Computed values

## Cd3HgS2Se2 [Cm]
HSE06@PBE results
calculated Eg: 1.08 eV

## GeSb2STe3 [R3m], sheet, 2 layers
LAK results
calculated Eg: 0.15 eV